Simulation summary

According to r2SCAN, LaCuGa$_3$ (space group P4/nmm) (face: (0 0 1), rich: Ga) has a surface energy of the lowest termination of (001) at the Ga-rich limit of 1.07 J/m² and a work function of the lowest termination of (001) at the Ga-rich limit of 2.90 eV.